Computed values

We ran r2SCAN on La3CuGe3 in Imm2 and found that its maximum sphere-projected spin moment is 0.20 Bohr magnetons.